* an isolated pair of neutral Y and Ir atoms, lowest electronic state found, classical scattering by the repulsive part of the potential, by centre-of-mass energy: scalar-relativistic CCSD(T) (remark: not checked against measurements) transport cross-section σtr at E = 100 eV 4.83 Å², transport cross-section σtr at E = 300 eV 3.27 Å²